First-principles data

compound & symmetry & system & functional & remark & result \\
\hline
amorphous InGaZnO4 of low density (4.75 g/cm³) & - & Ga atom (bonded to 4 O at 1.84 to 1.95 Å), defect-free, quenched sample 5 & r2SCAN & such values missed their lab check; a learned potential made the glass & quadrupole interaction constant C_Q of the ⁷¹Ga nucleus 35.4 MHz; EFG asymmetry parameter η 0.16 \\
bare C54-TiSi2(001) & - & reaction Mo(NMe2)4 → C8H23MoN4* + H* (by C-H scission; Mo(NMe2)4 = tetrakis(dimethylamido)molybdenum), 1.57 nm² cell & rev-vdW-DF2//r2SCAN+rVV10 & not checked against measurements; other bonds change too; the slab has a lower form & reaction energy to the adsorbed products, relative to the separated reactants -3.78 eV \\
gas-phase reaction HfCpCl3 + HOSiH2OSiH2OH → Hf(OSiH2OSiH2OH)CpCl2 + HCl & - & path: proton relay through the neighboring OH; second reactant: a molecular model of a pair of neighbouring silanols; surface modeled: silica & ωB97M-V//ωB97X-D3(BJ) & - & Eckart tunneling correction factor for the highest transition state at 100 °C 1; Eckart tunneling correction factor for the highest transition state at 200 °C 1; Eckart tunneling correction factor for the highest transition state at 300 °C 1; Eckart tunneling correction factor for the highest transition state at 400 °C 1 \\
short-circuited Ru(0001)/Pca2_1-Hf$_{0.5}$Zr$_{0.5}$O$_{2}$(111)/Ru(0001) heterostructure & - & 6 cation planes thick, ordered alloy, hcp Ru strained to fit the film, abrupt single-domain model, polarization counted from cubic fluorite, polarized from bottom to top, with one O vacancy just under cation plane 3 from the bottom (by its place in the cubic fluorite), on a site that is threefold in the bulk, one per 45 Å², neutral cell, planes counted from the interface that the polarization points away from & r2SCAN+rVV10 & not checked against measurements & out-of-plane polar offset Δz(cation–anion) at cation plane 1 0.00 Å; out-of-plane polar offset Δz(cation–anion) at cation plane 2 0.02 Å; out-of-plane polar offset Δz(cation–anion) at cation plane 3 0.23 Å; out-of-plane polar offset Δz(cation–anion) at cation plane 4 0.24 Å; out-of-plane polar offset Δz(cation–anion) at cation plane 5 0.25 Å; out-of-plane polar offset Δz(cation–anion) at cation plane 6 0.31 Å \\
gallium nitride & - & nitrogen antisite on the gallium site (NGa), charge -1, spin 1/2, about Cs symmetry, nucleus: Ga with 4 N at 1.91 to 1.98 Å, 3.0 Å from the atom with the most spin, mean of 2 alike & HSE06 & - & nuclear quadrupole coupling constant (NQCC) of gallium-69 15.3 MHz; EFG asymmetry parameter η 0.70; local spin population from Voronoi analysis 0.011 electrons; site-projected net spin of s character (PAW sphere) 0.003 electrons; local p-channel spin population (PAW-sphere projection) 0.006 electrons; d-orbital spin population in the atom's PAW sphere 0.002 electrons \\
the reaction Si2H6* → SiH3SiH2* + H* on Mo(110) precovered with 10.7 O per nm² & - & 1.12 nm² cell & harmonic transition-state theory on optB88-vdW//rev-vdW-DF2 & the same calculation in rev-vdW-DF2 missed its lab check on clean surfaces' barriers; the layer rearranges into a higher form than its reference, and a lower one may exist; an adsorbate has partly split; an adsorbed state may be short-lived; it may split as it lands; the layer has a lower arrangement that the search missed; the barrier may be too low, as DFT didn't follow the whole path & log10 k$_{f}$(200 °C) in s⁻¹ 10.5; log10 k$_{f}$(300 °C) in s⁻¹ 11.1; log10 k$_{f}$(400 °C) in s⁻¹ 11.5 \\
gaseous tetracarbonylnickel (Ni(CO)4) & - & O atom (bonded to C; one of 4 alike), isolated molecule & HSE06 ΔSCF on r2SCAN+rVV10 geometries & its lab check passed, but lacked some of these elements & binding energy E$_{b}$ of the oxygen 1s level with respect to the vacuum level on a scale anchored to one measured peak 540.30 eV; O 1s binding energy shift relative to O bonded to 2 H in gas-phase H$_{2}$O 0.40 eV \\
SiBrCH$_{3}$ on Si-terminated Mo$_{3}$Si(110) & - & - & RPBE//rev-vdW-DF2 & the same calculation in rev-vdW-DF2 missed its lab check; some starts fell apart, so it may be short-lived & E$_{f}$ (vs. CH$_{4}$(g), SiH$_{4}$(g), HBr(g), H$_{2}$(g)) -0.82 eV \\
InCl3 adsorbed on bare Cu(111) & - & coverage 1.14 per nm², reacted: split into InCl (on Cu) and 2 × Cl (on Cu), 2 In-Cl bonds opened & vdW-DF2 & the same calculation in r2SCAN+rVV10 missed its lab check; counts from the monomer, though the vapour can be largely dimers; other products may be lower & reactive adsorption energy relative to the gas-phase molecule (negative = exothermic) -1.76 eV \\
gas-phase DEA channel (SiF$_{3}$)$_{2}$O + e⁻ → SiF$_{3}$O⁻ + SiF$_{3}$ & - & parent molecule: hexafluorodisiloxane & B2GP-PLYP-D3(BJ)//ωB97X-D3(BJ) & not checked against measurements & thermochemical reaction threshold ΔE(0 K) 2.00 eV \\
cadmium telluride & F$\bar{4}$3m & intrinsic-type stacking fault on the (111) plane, under 3% compressive strain along the plane's normal, counting the work against that constant stress & LDA on r2SCAN geometries & - & electron potential energy discontinuity at the fault, positive if higher on the cation-face side 0.006 eV \\
wurtzite AlN with Zn on 8.33% of the cation sites and V on 4.17% of the cation sites & - & stress-free, one quasi-random Al42Zn4V2N48 cell & HSE06 & - & static dielectric tensor component ε$_{11}$ = ε$_{22}$ at constant strain (3 ∥ c) 8.61; ε$_{∥}$(0) for E ∥ c at fixed strain 10.19 \\
wurtzite beryllium oxide & P6$_{3}$mc & sodium interstitial (Na$_{i}$) & HSE06 & - & distance between Na and its nearest neighbor O in the +1 charge state 1.89 Å \\
gas-phase reaction Ti(MeCp)(OtBu)3 → Ti(MeCp)(OtBu)2 + OtBu & - & - & PBE0-D3(BJ) & - & initial-state Ti-O bond length for the ligand that is lost 1.822 Å; cumulative Wiberg-Mayer bond order of the leaving ligand to the remaining fragment 0.92; compliance-based force constant of the bond that breaks 289 N/m; QTAIM charge of the leaving ligand in the reactant -0.59 e; ΔE$_{elec}$ for dissociation into unrelaxed fragments 414 kJ mol⁻¹ \\
silicon & - & gold-hydrogen pair (Au$_{Si}$–H$_{i}$), charge +1, spin 1/2, about C1 symmetry, nucleus: Si with 4 Si at 2.36 to 2.37 Å, 3.8 Å from the atom with the most spin & DD-PBE0 on HSE06 geometries & - & local spin population from Voronoi analysis 0.026 electrons \\
AlMe2(OiPr) adsorbed on amorphous HfO2 with 6.7 OH per nm² & - & coverage 0.84 per nm², intact & rev-vdW-DF2//r2SCAN+rVV10 & not checked against measurements; one small patch, and a learned potential made the glass; counts from the monomer, though the vapour can be largely dimers & E$_{ads}$ (negative for stable adsorption) -2.25 eV \\